Calculated properties

1. amorphous In-Zn oxide (In:Zn = 1:1), O atom (bonded to 4 In; 2.83 Å from the defect) at an O vacancy (charge +2; the missing O was bonded to 2 In and 2 Zn; nearest metals Zn at 2.1 Å, In at 2.3 Å, Zn at 2.5 Å, In at 3.0 Å and In at 3.6 Å): r2SCAN meta-GGA (remark: such values missed their lab check; a learned potential made the glass; includes a lasting rearrangement of the glass) quadrupole coupling C_Q of ¹⁷O -1.34 MHz, field-gradient asymmetry η 0.87
2. fluorinated bixbyite In2O3(111), with 3.4 F per nm², ligand transfer F* + SiCl2(CH3)2 → Cl* + SiFCl(CH3)2, which hands Cl to a top In atom (originally bonded to 3 O and 3 F), 1.78 nm² cell: RPBE//r²SCAN+rVV10 (remark: not checked against measurements) energy of the most strongly bound state found (relative to the separated reactants) -0.57 eV, reaction energy (from the most strongly bound state found to the separated products) -0.21 eV
3. amorphous ternary oxide containing indium and gallium in a mole ratio of 3 to 1, O atom (bonded to 2 In and 1 Ga; 3.86 Å from the defect) at an O vacancy (charge +2; the missing O was bonded to 3 In and 1 Ga; nearest metals In at 2.1 Å, In at 2.2 Å, In at 2.6 Å, Ga at 2.6 Å and In at 3.6 Å): LAK on r²SCAN geometries (remark: such values missed their lab check; a learned potential made the glass) quadrupole coupling C_Q of ¹⁷O 4.78 MHz
4. AlN(10-10), with one NH2 on each top Al and one H on each top N, N atom (in C3H10AlN2O; bonded to H, N and Al; accepting an H bond from N) of the adsorbed product of the step N-AlMe(OiPr)* + N2H4 → N-Al(OiPr)(NHNH2)* + CH4 (earlier: AlMe2(OiPr) monomer binds at N-H and loses Me as CH4), coverage 1.08 per nm²: HSE06 ΔSCF on r²SCAN+rVV10 geometries (remark: not checked against measurements; the product may have lower forms) core-level N 1s binding-energy shift (relative to N bonded to 2 H and N in gaseous N2H4) -3.21 eV